{"compound": "BaNi₂GeSn", "space_group": "I4mm", "system": "+3% uniaxial strain along [110], other dimensions held", "method": "AM05", "density of states within about 0.2 eV of the Fermi level [states/eV per atom]": 0.654}
{"compound": "Sc4In3YN8", "space_group": "Pm", "method": "PBEsol", "volume [Å³/atom]": 12.1}
{"compound": "beta-Zn2V2O7", "space_group": "C2/m", "method": "LDA", "hole mass (harmonic mean over directions) [m_e]": 2.424}
{"compound": "Sc2GaN3", "space_group": "I4/mmm", "method": "PBE", "volume [Å³/atom]": 11.1}
{"compound": "Sr₂VSnS₆", "space_group": "P-3m1", "system": "at 6 GPa", "method": "PBEsol", "lattice constant a [Å]": 6.382, "lattice constant c [Å]": 5.610, "density [g/cm³]": 4.508, "mean distance to the nearest neighbour [Å]": 2.555, "shortest distance from Sr to its first shell of neighbours [Å]": 3.196, "longest distance from Sr to its first shell of neighbours [Å]": 3.263}
{"compound": "Li4PCl", "space_group": "R-3m", "system": "-4.5% biaxial strain in the (0001) plane, other dimensions held", "method": "PBEsol", "remark": "without LO-TO splitting", "top optical phonon [cm-1]": 535}
{"compound": "Sr₂ZrSnO₆", "space_group": "I4/m", "system": "-1.6% uniaxial strain along [001]", "method": "LDA", "volume [Å³/atom]": 13.1}
{"compound": "InSc₃O₆", "space_group": "Pm", "system": "at 8 GPa", "method": "rev-vdW-DF2", "remark": "doubtful", "hole mass (harmonic mean over directions) [m_e]": 1.419}
{"compound": "CHf₃O₈", "space_group": "R3m", "method": "PBEsol", "mean electron mass [m_e]": 0.85}
{"compound": "InGaAlAs₃", "space_group": "Cm", "method": "HSE06@PBE", "theoretical smallest direct gap [eV]": 1.250}
{"compound": "ordered In₀.₅Al₀.₅As₀.₂₅Sb₀.₇₅", "space_group": "Pmm2", "method": "SevenNet-l3i5 (machine-learned potential)", "energy of formation [eV/atom]": -0.19}
{"compound": "ordered Hf₀.₂₅Zr₀.₇₅O₂", "space_group": "Pmmm", "system": "at 9 GPa", "method": "PBE0", "theoretical band gap [eV]": 5.86}
{"compound": "tetragonal hafnium(IV) oxide", "observed": "HfO2 (phase not stated): band gap 5.68 eV (approximate value)", "method": "GW (G0W0 from LDA)", "theoretical band gap [eV]": 6.53}
{"compound": "rock-salt YBi", "space_group": "Fm-3m", "method": "PBEsol", "bulk modulus [GPa]": 63}
{"compound": "BaHfO₂S", "space_group": "P4/mmm", "method": "GW (G0W0 from PBE)", "theoretical smallest direct gap [eV]": 3.517}
{"compound": "ordered KTa₀.₅Nb₀.₅O₃", "space_group": "Fm-3m", "observed": "KTa0.5Nb0.5O3 (alloy): band gap 3.6 eV", "method": "GW (G0W0 from PBE)", "theoretical band gap [eV]": 2.64}
{"compound": "CoPt₃Ge₄", "space_group": "Pm", "method": "PBE", "volume [Å³/atom]": 15.9}
{"compound": "Al₄Ge", "space_group": "R-3m", "method": "MACE-MPA-0 (machine-learned potential)", "energy of formation [eV/atom]": 0.30}
{"compound": "CuC2N2S2", "system": "sheet", "method": "LDA", "density of states within about 0.2 eV of the Fermi level [states/eV per atom]": 0.229}
{"compound": "ordered WS₁.₇₅Te₀.₂₅", "space_group": "Cm", "system": "-0.8% uniaxial strain along [100]", "method": "GFN1-xTB (tight binding)", "mean electron mass [m_e]": 0.78}
{"compound": "Al₃S₄", "space_group": "Fd-3m", "method": "PET-MAD-S 1.6 (machine-learned potential)", "longitudinal speed of sound in a polycrystal [km/s]": 6.896, "transverse speed of sound in a polycrystal [km/s]": 3.596, "elastic Debye temperature [K]": 455.4}
{"compound": "Mo3Cr3Si2", "space_group": "R32", "system": "-1.5% uniaxial strain along [0001]", "method": "r2SCAN", "density of states within about 0.2 eV of the Fermi level [states/eV per atom]": 0.586, "energy relative to the unstrained cell [meV/atom]": 3.298, "uniaxial stress, positive in tension [GPa]": -5.372}
{"compound": "Zn₂PCl", "space_group": "P3m1", "system": "-1.2% biaxial strain in the (0001) plane", "method": "MACE-MPA-0+D3(BJ) (machine-learned potential)", "volume [Å³/atom]": 21.9}
{"compound": "ordered AlP₀.₂₅As₀.₇₅", "space_group": "Cm", "system": "-2.25% biaxial strain in the (001) plane", "method": "PBEsol", "longest distance from As to its first shell of neighbours [Å]": 2.449, "strain normal to the (001) plane [%]": 1.868}